With PBEsol, we obtain for Hf hopping along the coincidence-site interface of Cu(111) with Si-terminated cubic 3C-SiC(111) (periodic interface cell with 13:9 surface cells, 13.9° between the lattices, SiC strain -1.4% × -1.4%) (remark: the same calculation in r2SCAN missed its lab check; an idealized interface) an energy of the substitutional Hf above the most stable state of Hf there of 0.00 eV and an energy of the pair of substitutional Hf and a vacancy on Cu sites above the most stable state of Hf there of 0.81 eV.
With PBEsol, we obtain for diffusion of Hf along the coincidence interface between Ir(111) and Ti-terminated TiN(111) (periodic interface cell with 16:13 surface cells, 13.9° between the lattices, TiN strain 0.8% × 0.8%) (remark: the same calculation in r2SCAN missed its lab check; an idealized interface) an energy of the substitutional Hf above the most stable state of Hf there of 0.00 eV.